DFT results

HISS gives SrLaZn₂Si₂ in P-3m1 a density of electronic states g(E) within roughly 0.2 eV on either side of the Fermi level of 0.313 states/eV per atom.
vdW-DF3-opt1 gives the (010) face of Zr₂Ta₂MoC₅ in Imm2 (6.8 Å slab) a density of electronic states g(E) within roughly 0.2 eV on either side of the Fermi level of 0.353 states/eV per atom.
HSE predicts that the (001) face of Ni₃In₄ in C2/m (4.9 Å slab) (remark: doubtful: the average over energy may be far from the value at the Fermi level itself, and can even change the other way) has a density of electronic states g(E) within roughly 0.2 eV on either side of the Fermi level of 0.443 states/eV per atom.
rev-vdW-DF2 gives W in Im-3m a density of electronic states g(E) within roughly 0.4 eV on either side of the Fermi level of 0.465 states/eV per atom.
GGA-PBEsol predicts that the (100) face of SrRhCoAs₂ in I-4m2 (5.9 Å slab) has an average distance from each atom to its closest neighbor of 2.474 Å, a film thickness measured between the outermost atomic centers of 4.761 Å and a minimum atomic pair distance r_min of 2.208 Å.
r2SCAN+rVV10 predicts that a neutral vacant Al site in MnCrAlO₄ spinel in Imma (28-atom simulation cell, with respect to the elemental phases) has a formation energy of 8.52 eV.
r²SCAN predicts that the (0001) face of Ni3Ti-type TiPt₃ (11.2 Å slab) has a density of electronic states g(E) within roughly 0.2 eV on either side of the Fermi level of 0.555 states/eV per atom.
optB88-vdW predicts that the neutral Pd self-interstitial in LaPd₄P₂ in P4₂/mnm (28-atom simulation cell, with respect to the elemental phases) (remark: doubtful: it includes the strain energy of another functional's geometry) has a formation energy of 2.93 eV.